First-principles data

Q: What does r2SCAN+rVV10//rev-vdW-DF2 give for Ni(acac)2 adsorbed on Ni/Si-terminated NiSi(010) (axes b < a < c) (acac: acetylacetonate) (remark: the same calculation in rev-vdW-DF2 missed its lab check)?
A: The E_ad (negative = bound) is -4.14 eV and the formation energy relative to Ni(s), CH4(g), H2O(g) and H2(g) is 8.27 eV.

Task: estimate the r2SCAN+rVV10//rev-vdW-DF2 result for SiH4 adsorbed on Ni-terminated δ-Ni2Si(100) (axes b < a < c) precovered with 13.4 Si per nm² (in-plane cell area 1.05 nm²) (remark: the same calculation in rev-vdW-DF2 missed its lab check on clean surfaces).
Answer: E_ad (negative = bound) -0.29 eV

Q: What does HSE06-D3//r2SCAN+rVV10 give for iPrOH adsorbed on amorphous HfO2 with 6.7 F per nm² (molecular adsorption, coverage 0.84 nm⁻²) (remark: not checked against measurements; one small patch, and a learned potential made the glass; the surface is metastable, as it has a lower form; a bond of the surface opens)?
A: The energy of adsorption, negative when adsorption is favorable is -1.63 eV.

Q: What does rev-vdW-DF2 give for WCl5 adsorbed at 4.8 CH3 nm⁻² precoverage on the Si-terminated tetragonal WSi2(112) surface (in-plane cell area 1.24 nm²) (remark: this method missed its lab check on clean surfaces; an adsorbed state may be short-lived)?
A: The E_ad (negative = bound) is -0.64 eV.

Q: What does rev-vdW-DF2 give for SiH2I2 adsorbate on RuSi(110) in the CsCl structure, terminated by both Ru and Si, carrying 14.4 preadsorbed Si per nm² (in-plane cell area 0.97 nm²) (remark: this method missed its lab check on clean surfaces)?
A: The E_ad (negative = bound) is -0.55 eV.

Q: What does r2SCAN+rVV10 give for Mo(CO)6 adsorbed on fluorinated anatase TiO2(101), with 5.2 terminal F and 5.2 bridging F per nm² (coverage 0.86 per nm², intact) (remark: not checked against measurements; the gap nearly closes, so it's sensitive to the cell and method)?
A: The energy of adsorption, negative when adsorption is favorable is -0.51 eV.

Q: What does rev-vdW-DF2 give for AlH(CH3)2 on Al-terminated Al3Ta(110) with 8.6 preadsorbed CH3 per nm² (in-plane cell area 1.4 nm²) (remark: this method missed its lab check on clean surfaces; an adsorbed state may be short-lived; the layer has a lower arrangement that the search missed)?
A: The E_ad (negative = bound) is -0.51 eV.

Q: What does r2SCAN+rVV10//rev-vdW-DF2 give for AlH3(N(CH3)3) on Al/Rh-terminated RhAl(110) with 3.0 CH2CHCH2 nm⁻² preadsorbed (in-plane cell area 1.01 nm²) (remark: the same calculation in rev-vdW-DF2 missed its lab check on clean surfaces)?
A: The E_ad (negative = bound) is -2.76 eV.

Q: What does rev-vdW-DF2 give for MoI4 adsorbed at 6.5 CH3 nm⁻² precoverage on the Si-terminated tetragonal MoSi2(112) surface (in-plane cell area 1.24 nm²) (remark: this method missed its lab check on clean surfaces; the surface itself rearranges; the layer has a lower arrangement that the search missed; may include a further rebuilding of the surface)?
A: The E_ad (negative = bound) is -0.49 eV.

Task: estimate the rev-vdW-DF2 result for IrCl3 on C2H5-precovered Ir(111) (4.8 C2H5/nm²) (in-plane cell area 1.03 nm²) (remark: this method missed its lab check on clean surfaces).
Answer: E_ad (negative = bound) -3.68 eV

Task: estimate the RPBE-D3//r2SCAN+rVV10 result for GeCl4 at the mono-H-terminated Si(111) surface, one H per topmost Si (molecular adsorption, coverage 0.87 nm⁻²) (remark: not checked against measurements).
Answer: energy of adsorption, negative when adsorption is favorable -0.30 eV

Q: What does optB88-vdW//rev-vdW-DF2 give for PtCl2(CO)2 adsorbed on a PtSi(011) slab (axes b < a < c), Si-terminated and precovered with 15.8 Si per nm² (in-plane cell area 1.58 nm²) (remark: the same calculation in rev-vdW-DF2 missed its lab check on clean surfaces; the surface itself rearranges; an adsorbed state may be short-lived; the search may have missed a lower arrangement of the layer)?
A: The E_ad (negative = bound) is -1.69 eV.

Q: What does optB88-vdW//rev-vdW-DF2 give for Ta(CH3)3Cl2 on Si-terminated TaSi2(10-12) with 3.9 preadsorbed N(CH3)2 per nm² (in-plane cell area 1.53 nm²) (remark: the same calculation in rev-vdW-DF2 missed its lab check on clean surfaces)?
A: The E_ad (negative = bound) is -0.68 eV.

Q: What does optB88-vdW//rev-vdW-DF2 give for Ti(N(CH3)2)2Cl2 adsorbed on Al-terminated γ-TiAl(110) precovered with 3.7 N(CH3)2 per nm² (in-plane cell area 1.37 nm²) (remark: the same calculation in rev-vdW-DF2 missed its lab check on clean surfaces)?
A: The E_ad (negative = bound) is -0.84 eV.

Q: What does optB88-vdW//rev-vdW-DF2 give for RuO3 adsorbed on Al/Ru-terminated RuAl(110) (remark: the same calculation in rev-vdW-DF2 missed its lab check; some starts fell apart, so it may be short-lived)?
A: The E_ad (negative = bound) is -5.44 eV and the E_form (ref. Ru(s), H2O(g), H2(g)) is 0.31 eV.

Task: estimate the RPBE-D3//r2SCAN+rVV10 result for SiH(NMe2)3 adsorbed on hydroxylated rutile SnO2(110), with 4.7 terminal OH and 4.7 bridging OH per nm² (molecular adsorption, coverage 0.78 nm⁻²) (remark: not checked against measurements; depends on the slab's thickness; at best metastable, as a reacted form is lower in r2SCAN+rVV10).
Answer: energy of adsorption, negative when adsorption is favorable -0.72 eV

Q: What does r2SCAN+rVV10//rev-vdW-DF2 give for MoBr4* on Al-precovered Mo(110), 14.3 Al nm⁻² (in-plane cell area 1.12 nm²) (remark: the same calculation in rev-vdW-DF2 missed its lab check on clean surfaces; it may split as it lands)?
A: The E_ad (negative = bound) is -3.91 eV.

Q: What does RPBE-D3//r2SCAN+rVV10 give for the GeH4 + bare wurtzite ZnO(10-10) system (molecular adsorption, coverage 0.75 nm⁻²) (remark: not checked against measurements; at best metastable, as a reacted form is lower in r2SCAN+rVV10)?
A: The energy of adsorption, negative when adsorption is favorable is -0.53 eV.

Q: What does RPBE//rev-vdW-DF2 give for atomic Cl adsorbed on Co/Si-terminated CoSi(100) precovered with 5.1 I per nm² (1.17 nm² cell) (remark: the same calculation in rev-vdW-DF2 missed its lab check on clean surfaces; the layer rearranges into a higher form than its reference, and a lower one may exist; the search may have missed a lower arrangement of the layer)?
A: The E_ad (negative = bound) is -1.71 eV and the change in adsorbate binding energy from the clean surface (positive = weakened, negative = strengthened) is 1.30 eV.

Task: estimate the ωB97M-V//r2SCAN+rVV10 result for SiH3(NiPr2) adsorbed on hydroxylated β-Ga2O3(010), with 5.8 terminal OH and 5.8 bridging OH per nm² (coverage 0.73 per nm², intact) (remark: not checked against measurements).
Answer: energy of adsorption, negative when adsorption is favorable -0.91 eV

Q: What does rev-vdW-DF2//r2SCAN+rVV10 give for BCl3 on GaAs(100) (2×2) with As dimers each bearing a single H (molecular adsorption, coverage 0.78 nm⁻²) (remark: not checked against measurements)?
A: The energy of adsorption, negative when adsorption is favorable is -0.62 eV.

Task: estimate the rev-vdW-DF2//r2SCAN+rVV10 result for the Si2Cl6/GaN(10-10) adsorption system with a bare substrate (molecular adsorption, coverage 1.01 nm⁻²) (remark: not checked against measurements; partly dissociated, with a bond stretched by over 18%; at best metastable, as a reacted form is lower in r2SCAN+rVV10).
Answer: energy of adsorption, negative when adsorption is favorable -2.14 eV

Q: What does RPBE//rev-vdW-DF2 give for CH2CNH(ads) on CoSi2(110) with Co/Si termination (remark: the same calculation in rev-vdW-DF2 missed its lab check)?
A: The E_ad (negative = bound) is -1.52 eV and the formation energy referenced to gas-phase CH4, NH3 and H2 is 2.90 eV.

Q: What does r2SCAN+rVV10//rev-vdW-DF2 give for CO2 adsorbed on Si/Ti-terminated Ti5Si3(0001) (remark: the same calculation in rev-vdW-DF2 missed its lab check; run without spin, with rev-vdW-DF2's change with spin added; the program warned about an electronic state)?
A: The E_ad (negative = bound) is -2.46 eV and the formation energy referenced to gas-phase H2O, CH4 and H2 is -0.13 eV.